First-principles data

reaction between adsorbed NH₃ and one oxygen adatom yielding surface-bound NH₂ and OH on the Si-terminated (011) face of PtSi (axes chosen so that b < a < c) by RPBE//rev-vdW-DF2 (remark: the surface itself rearranges; no saddle, as the path falls straight to the products; the top lies below the separated reactants or products) → energy of the proposed path's top above the separately adsorbed reactants -0.42 eV